First-principles data

Zn4InGaO7 [P63/mmc], +2.4% biaxial strain in the (0001) plane / PET-OMat-S (machine-learned potential) / E_strained − E_unstrained: 9.945 meV per atom / mean in-plane normal stress in the tension-positive convention: 5.161 GPa
CdZnS2 [P3m1], +1% biaxial strain in the (0001) plane, other dimensions held / PET-OMat-S (machine-learned potential) / E_strained − E_unstrained: 1.878 meV per atom / mean in-plane normal stress in the tension-positive convention: 1.271 GPa
cubic ordered Ti0.5Hf0.5O2 [F-43m], +1% biaxial strain in the (001) plane, other dimensions held / DFT (LDA) / E_strained − E_unstrained: 3.270 meV per atom / mean in-plane normal stress in the tension-positive convention: 1.970 GPa
Ag3Cu3Sn2 [Pm], -1.5% biaxial strain in the (001) plane / revPBE (remark: doubtful) / E_strained − E_unstrained: 3.423 meV per atom
monoclinic ordered Si0.5Ge2.5N4 [Pm], +0.8% biaxial strain in the (001) plane / DFT (PBE) / E_strained − E_unstrained: 1.481 meV per atom / mean in-plane normal stress in the tension-positive convention: 2.734 GPa
tetragonal Zn3PbSn2P6 [P-4m2], -3.6% biaxial strain in the (100) plane / DFT (PBE) / E_strained − E_unstrained: 26.16 meV per atom / mean in-plane normal stress in the tension-positive convention: -4.976 GPa
NiAs-type PtSn [P63/mmc], -1% uniaxial strain along [1-100] / MACE-MPA-0 (machine-learned potential) / E_strained − E_unstrained: 0.504 meV per atom / uniaxial stress (+ tensile, − compressive): -0.771 GPa
hexagonal ordered Li3P0.5As0.5 [P-6m2], +3% biaxial strain in the (10-10) plane / PET-MAD-S 1.6 (machine-learned potential) / E_strained − E_unstrained: 8.032 meV per atom / mean in-plane normal stress in the tension-positive convention: 2.632 GPa
SiO2 [C2], +2.4% shear strain between [100] and [010] / DFT (PBEsol) / E_strained − E_unstrained: 0.431 meV per atom / tangential stress: 0.336 GPa
trigonal LaYS3 [P3m1], +1% uniaxial strain along [11-20], other dimensions held / DFT (LDA) / E_strained − E_unstrained: 0.805 meV per atom / uniaxial stress (+ tensile, − compressive): 1.085 GPa
trigonal ordered In0.25Ga0.75Sb [P3m1], +1.5% biaxial strain in the (0001) plane / PET-OMat-S (machine-learned potential) / E_strained − E_unstrained: 3.990 meV per atom / mean in-plane normal stress in the tension-positive convention: 1.317 GPa
monoclinic PtPdAu2 [P2/m], -1.5% uniaxial strain along [100] / DFT (PBEsol) / E_strained − E_unstrained: 1.911 meV per atom / uniaxial stress (+ tensile, − compressive): -2.715 GPa
Al2InN3 [P-3m1], +2% biaxial strain in the (0001) plane / DFT (PBE) / E_strained − E_unstrained: 12.49 meV per atom / mean in-plane normal stress in the tension-positive convention: 9.888 GPa
cubic BAs [F-43m], -0.8% biaxial strain in the (001) plane / PET-OMat-S (machine-learned potential) / E_strained − E_unstrained: 1.788 meV per atom / mean in-plane normal stress in the tension-positive convention: -2.499 GPa
monoclinic Ta3VO8 [P2/m], -2% biaxial strain in the (001) plane / DFT (PBE) (remark: doubtful) / E_strained − E_unstrained: 7.249 meV per atom
GeSb2Te4 [R-3m], +2.4% biaxial strain in the (0001) plane, other dimensions held / PET-OMat-S (machine-learned potential) / E_strained − E_unstrained: 10.23 meV per atom / mean in-plane normal stress in the tension-positive convention: 2.152 GPa
orthorhombic LuSc2N3 [Immm], +0.8% uniaxial strain along [001] / MACE-MPA-0 (machine-learned potential) / E_strained − E_unstrained: 0.914 meV per atom / uniaxial stress (+ tensile, − compressive): 3.007 GPa
trigonal Ga6P5As [P3m1], +2.25% shear strain between [0001] and [1-100] / DFT (PBEsol) / E_strained − E_unstrained: 1.327 meV per atom / tangential stress: 0.920 GPa
orthorhombic PtNi3Si4 [Cmc21], +1.6% uniaxial strain along [010] / PET-OMAD-S (machine-learned potential) / E_strained − E_unstrained: 1.379 meV per atom / uniaxial stress (+ tensile, − compressive): 2.224 GPa
CuAu-ordered Ga0.5In0.5P, +2.4% biaxial strain in the (001) plane / GFN1-xTB (tight binding) / E_strained − E_unstrained: 7.832 meV per atom / mean in-plane normal stress in the tension-positive convention: 2.122 GPa
hexagonal Ag3Cu2In [P-6m2], +1.5% biaxial strain in the (0001) plane / PET-OMat-S (machine-learned potential) / E_strained − E_unstrained: 2.770 meV per atom / mean in-plane normal stress in the tension-positive convention: 1.506 GPa
tetragonal TiNbRu2 [P4/mmm], -1% biaxial strain in the (001) plane / MACE-MPA-0 (machine-learned potential) / E_strained − E_unstrained: 1.151 meV per atom / mean in-plane normal stress in the tension-positive convention: -1.218 GPa
monoclinic ZrTi3Mo4Si8 [C2], -2.25% uniaxial strain along [100] / MACE-MPA-0 (machine-learned potential) (remark: doubtful: it relaxed to a cell whose proportions differ from the given one's by over 8%) / E_strained − E_unstrained: 1.674 meV per atom / uniaxial stress (+ tensile, − compressive): -1.463 GPa
Ag6GeCrS8 [Pm], -2% biaxial strain in the (010) plane / DFT (PBEsol) / E_strained − E_unstrained: 3.975 meV per atom / mean in-plane normal stress in the tension-positive convention: -1.486 GPa
tetragonal Cs2CuInBr6 [I4/mmm], +1.5% biaxial strain in the (110) plane / PET-OMat-S (machine-learned potential) / E_strained − E_unstrained: 1.305 meV per atom / mean in-plane normal stress in the tension-positive convention: 0.377 GPa
monoclinic CuCo2AlO4 [C2/m], -2% biaxial strain in the (001) plane / PET-OMat-S (machine-learned potential) / E_strained − E_unstrained: 9.094 meV per atom / mean in-plane normal stress in the tension-positive convention: -7.054 GPa
MoReTe4, free-standing 2D crystal, +2.4% uniaxial strain along a shortest lattice vector, other dimensions held / PET-OMAD-S (machine-learned potential) / E_strained − E_unstrained: 4.646 meV per atom / uniaxial stress (tension positive): 1.824 N/m
rhombohedral ordered Si0.5Ge0.5 [R-3m], +2% biaxial strain in the (0001) plane, other dimensions held / Tersoff (force field) / E_strained − E_unstrained: 11.13 meV per atom / mean in-plane normal stress in the tension-positive convention: 4.014 GPa
trigonal Al5InN6 [P31m], -3% biaxial strain in the (0001) plane / DFT (PBE) / E_strained − E_unstrained: 27.53 meV per atom / mean in-plane normal stress in the tension-positive convention: -13.52 GPa
LaYCo4P4 [C2/m], -2% biaxial strain in the (001) plane / DFT (PBE) (remark: doubtful) / E_strained − E_unstrained: 11.09 meV per atom
orthorhombic BaZrNi8Sn2 [Cmmm], -0.75% uniaxial strain along [100] / MACE-MPA-0 (machine-learned potential) / E_strained − E_unstrained: 0.325 meV per atom / uniaxial stress (+ tensile, − compressive): -0.880 GPa
NiO [R-3m], -1.2% biaxial strain in the (11-20) plane / rigid-ion Morse (force field) / E_strained − E_unstrained: 3.282 meV per atom / mean in-plane normal stress in the tension-positive convention: -4.850 GPa